Calculated properties

[LDA] Rh, Pt at a substitutional site, 1 in every 27 substituted: average DOS within approximately ±0.4 eV of the Fermi level = 1.356 states/eV per atom